First-principles data

compound  symmetry  case  functional  remark  D(E) averaged from about 0.4 eV below to about 0.4 eV above E_F [states/eV per atom]
Mo₃ReS₅Se₃  #8  neutral vacant S site (Va_S) (site 1 of 5), supercell size: 24 atoms  r²SCAN  doubtful: the cells may differ in a second way, such as a distortion that only some of them made, so their differences needn't come from the stated change  0.332
Nb₄Ti₄Zn  #139  neutral Zn antisite on the Nb site (Zn_Nb), supercell size: 27 atoms  r²SCAN  -  1.131